Simulation summary

At the PET-MAD-S 1.6+D3(BJ) (machine-learned potential) level, ZnAt2 in P-3m1, no. 164 shows a mean atomic volume of 33.3 Å³ per atom. According to r²SCAN, scandium zirconium germanide (ScZrGe4) in F-43m, no. 216 has a N(E) within ~0.2 eV of EF of 0.815 states/eV per atom, an orientationally averaged unscreened plasma frequency of 4.094 eV and a direction-averaged ρλ of 12.63 10⁻¹⁶ Ω m². At the r²SCAN level, SnGeSi4 in Imm2, no. 44 (at 2 GPa) shows a mean atomic volume of 22.2 Å³ per atom. According to rigid-ion Morse (force field), ordered Ge0.75Sn0.25O2 in Cmmm, no. 65 has a mean atomic volume of 10.0 Å³ per atom. At the r²SCAN level, Mg2ZrN2 in P-3m1 (-3% uniaxial strain along [0001], other dimensions held) shows a N(E) within ~0.2 eV of EF of 0.222 states/eV per atom, a strain energy Es of 9.295 meV/atom and a σ_uniaxial (tensile > 0) of -7.428 GPa. At the HISS level, the V-Ni compound V5Ni in P2/m, no. 10 (+1% biaxial strain in the (001) plane) shows a N(E) within ~0.2 eV of EF of 0.755 states/eV per atom. According to PBEsol, the Zr-Pd-Ga compound Zr2PdGa in P4/mmm, no. 123 (remark: without LO-TO splitting) has a highest Γ-point phonon frequency of 210 cm-1. At the r²SCAN+D3(BJ) level, ZrTi3F8 in R3m shows a mean atomic volume of 12.0 Å³ per atom. At the r²SCAN level, ordered Na2CuP0.5Sb0.5 in Amm2, no. 38 shows a softest optical mode frequency at q = 0 (negative if unstable) of 84.18 cm-1. According to HSE06, CaLuS2 in R-3m has a N(E) within ~0.2 eV of EF of 0.275 states/eV per atom and an average electron speed at the Fermi level of 7.671 10⁵ m/s. At the PBEsol level, strontium silver oxide (SrAgO2) in P4/mmm, no. 123 shows a mean atomic volume of 14.5 Å³ per atom. According to HSE06, ordered Cd0.5Hg0.25Zn0.25S in Amm2, no. 38 (remark: doubtful: it includes the strain energy of another functional's geometry) has a ΔEf of -0.64 eV atom⁻¹. At the HSE06 level, HfMoSi2C4 in P3m1, no. 156 (remark: without LO-TO splitting) shows a highest Γ-point phonon frequency of 784 cm-1. According to PBEsol, Ti (titanium) in P6/mmm, no. 191 has an average electron speed at the Fermi level of 2.334 10⁵ m/s. At the r²SCAN level, lead tin telluride (Pb4SnTe5) in C2/m, no. 12 (remark: doubtful) shows an average electron effective mass of 0.15 m0. At the GW (G0W0 from r²SCAN) level, KNaCdTe2 in I-4m2 shows a computed Eg^dir of 2.138 eV.